Calculated properties

r²SCAN predicts that Pd13Zn3 [Amm2, orthorhombic] has a ΔH_f of -0.26 eV/atom.